First-principles data

r²SCAN gives TiNbP (Pnma) a plasma energy of 2.8 eV, a root mean square Fermi speed of 0.38 ×10⁶ m/s, a states of both spins at Fermi level of 0.31 per eV per atom, an electron phonon coupling lambda of 0.24, a transport electron phonon coupling of 0.24 and a phonon energy below which half of the transport coupling lies of 24 meV.

r²SCAN predicts that alpha-Cs2MoO4 (Pnma) has a highest polar longitudinal frequency of 908 cm-1.

r²SCAN predicts that OsPS (P21/c) (T = 600 K) has a median free path (heat carriers) of 77 nm, a median speed (heat carriers) of 3.6 km/s and a median lifetime (heat carriers) of 20 ps.

r2SCAN + spin-orbit coupling predicts that free carriers (electrons) in RbPaF6 (Cmme) (remark: The electrons are so heavy that they may hop rather than move in bands, which the calculation assumes) has a Seebeck coefficient at 600 K (doping 1e+18 per cm³) of -799 μV/K, a Seebeck coefficient at 600 K (doping 1e+19 per cm³) of -600 μV/K, a Seebeck coefficient at 600 K (doping 1e+20 per cm³) of -402 μV/K and a Seebeck coefficient at 600 K (doping 1e+21 per cm³) of -196 μV/K.

r²SCAN predicts that RhAsTe (P213) (remark: without LO-TO splitting) has a top optical phonon of 245 cm⁻¹.

r²SCAN predicts that YAgTe2 (P-421m) has a band edge's slope at 300 K (conduction edge at a fixed lattice) of -0.15 meV/K, a band edge's zero point shift (conduction edge at a fixed lattice) of -18 meV and a band edge's shift at 300 K (conduction edge at a fixed lattice) of -54 meV.

r2SCAN + spin-orbit coupling predicts that germanium(II) sulfide (P21/m) (remark: The undoped crystal's own electrons and holes change the coefficient by 10 μV/K or more up to 10¹⁹ per cm³ at 600 K and up to 10¹⁹ at 900 K, and the second set's often at heavier doping and lower temperature too. Those values hang on the gap, and on giving electrons and holes the same relaxation time. r2SCAN usually makes a gap too narrow. HSE06 gives these bands a gap of 0.47 eV) has a undoped carriers of each sign (300 K) of 5.5e+16 per cm³, a undoped carriers of each sign (600 K) of 1.6e+18 per cm³ and a undoped carriers of each sign (900 K) of 7e+18 per cm³.

r2SCAN+rVV10 predicts that barium copper tin selenide (Ama2) has a rms displacement along one axis at 298 K (Ba) of 0.114 Å, a rms displacement along one axis at 298 K (Cu) of 0.135 Å, a rms displacement along one axis at 298 K (Sn) of 0.104 Å and a rms displacement along one axis at 298 K (Se) of 0.108 Å.